According to ωB97X-D3(BJ), gaseous [(AlBr3)2]⁻ (doublet, rearranged, anion of: aluminium tribromide dimer) has an Al–Al distance of 2.736 angstrom and a shortest Al–Br interatomic distance of 2.279 angstrom.